DFT results

ZrTi₂Nb₂N₅ (space group #107), (110) surface, t_film = 8.7 Å
functional: r2SCAN meta-GGA
surface energy σ: 1.31 J m⁻²

Zr₂PdGa (space group #123), (110) surface, t_film = 4.3 Å
functional: r²SCAN+SOC
surface energy σ: 1.57 J m⁻²

ZrFeRhGa (space group #216), (110) surface, t_film = 8.6 Å
functional: MACE-MPA-0 (machine-learned potential)
surface energy σ: 1.63 J m⁻²

Nb₄AlC₂As (space group #187), (112̄0) surface, t_film = 8.0 Å
functional: r2SCAN meta-GGA
surface energy σ: 2.45 J m⁻²

Ca₅Ag (space group #123), (101) surface, t_film = 11.0 Å
functional: GAM
remark: doubtful: it includes the strain energy of another functional's geometry
surface energy σ: 0.85 J m⁻²

FeIrCo₄ (space group #47), (110) surface, t_film = 6.2 Å
functional: HSEsol
remark: not the ground state; doubtful: it includes the strain energy of another functional's geometry
surface energy σ: 2.43 J m⁻²

LiInSi2O6 (space group C2/c), (001) surface, 5.1 Å film
functional: SevenNet-l3i5 (machine-learned potential)
surface energy σ: 1.17 J m⁻²

V₃AsN (space group #63), (110) surface, t_film = 11.7 Å
functional: r²SCAN+D3(BJ)-ATM
remark: doubtful: the cells may differ in a second way, such as a distortion that only some of them made, so their differences needn't come from the stated change
surface energy σ: 2.15 J m⁻²

Sr₄PbS₅ (space group #139), (100) surface, t_film = 6.3 Å
functional: HSE06 hybrid DFT
surface energy σ: 0.89 J m⁻²

V₃Ru₃Ga₂ (space group #160), (112̄0) surface, t_film = 10.5 Å
functional: PET-OMAD-S (machine-learned potential)
surface energy σ: 2.33 J m⁻²

Ca₃InN₃ (space group #63), (001) surface, t_film = 10.0 Å
functional: DFT (PBEsol)
surface energy σ: 0.65 J m⁻²

In2Se (space group C2/m), (100) surface, 9.1 Å film
functional: r2SCAN meta-GGA
remark: doubtful: it includes the strain energy of another functional's geometry
surface energy σ: 0.31 J m⁻²